DFT (r2SCAN) predicts that the (10-10) facet of MgZn2-type CeOs<sub>2</sub> (film thickness 4.6 Å) has an E<sub>vac</sub> − E<sub>F</sub> of 2.86 eV.

DFT (PBEsol) predicts that the (100) facet of RhCuSe<sub>4</sub> (P2/m) (film thickness 4.8 Å) has an E<sub>vac</sub> − E<sub>F</sub> of 5.31 eV.

DFT (PBEsol) predicts that the (100) surface of Pt2Pd2Sn (C2/m) (9.4 Å film) has an E<sub>vac</sub> − E<sub>F</sub> of 4.90 eV.

HISS gives the (110) surface of ScSbSe (P4/nmm) (13.4 Å film) (remark: doubtful) an E<sub>vac</sub> − E<sub>F</sub> of 3.86 eV.

DFT (LDA) predicts that the (001) facet of IrNiSi (P4/nmm) (film thickness 11.9 Å) has an E<sub>vac</sub> − E<sub>F</sub> of 5.47 eV.

BLYP gives the (010) facet of SrCaAuAl (Amm2) (film thickness 4.4 Å) an E<sub>vac</sub> − E<sub>F</sub> of 0.94 eV.

DFT (r2SCAN) predicts that the (100) facet of YNiCuSi<sub>2</sub> (I-4m2) (film thickness 11.8 Å) has an E<sub>vac</sub> − E<sub>F</sub> of 4.28 eV.

DFT (LDA) predicts that the (010) surface of YNiZn3 (P21/m) (4.0 Å film) has an E<sub>vac</sub> − E<sub>F</sub> of 3.71 eV.

SG4 gives the (100) facet of TiTa<sub>2</sub>Nb<sub>2</sub> (C2/m) (film thickness 13.4 Å) an E<sub>vac</sub> − E<sub>F</sub> of 3.81 eV.

DFT (r2SCAN) predicts that the (110) facet of diniobium trioxide (C2/c) (film thickness 8.8 Å) has an E<sub>vac</sub> − E<sub>F</sub> of 4.12 eV.

DFT (PBEsol) predicts that the (001) facet of Ta<sub>2</sub>NbC<sub>3</sub> (Cmcm) (film thickness 8.9 Å) has an E<sub>vac</sub> − E<sub>F</sub> of 3.64 eV.

DFT (r2SCAN) gives the (010) facet of La<sub>2</sub>RuFeSi<sub>4</sub> (Amm2) (film thickness 6.3 Å) (remark: doubtful) an E<sub>vac</sub> − E<sub>F</sub> of 3.87 eV.

hybrid DFT (HSE06) predicts that the (11-20) facet of Au<sub>4</sub>In<sub>3</sub>Sb<sub>3</sub> (P3m1) (film thickness 9.1 Å) has an E<sub>vac</sub> − E<sub>F</sub> of 4.33 eV.

mBEEF predicts that a sheet of TaSnS4 (C2/m) (3 layers) (remark: doubtful) has an E<sub>vac</sub> − E<sub>F</sub> of 6.02 eV.

DFT (LDA) predicts that a film with its surfaces parallel to the (10-10) planes of Sc<sub>3</sub>NiAl<sub>3</sub>Si<sub>2</sub> (about 11 Å thick, orientation given in the ordered crystal's axes, with yttrium in place of the outermost scandium) has an E<sub>vac</sub> − E<sub>F</sub> of 3.07 eV.

DFT (r2SCAN) predicts that V<sub>In</sub><sup>0</sup> in a sheet of InSbSSe<sub>2</sub> (cell size N<sub>atoms</sub> = 35) (remark: doubtful: the cells may differ in a second way, such as a distortion that only some of them made, so their differences needn't come from the stated change) has an E<sub>vac</sub> − E<sub>F</sub> of 5.63 eV.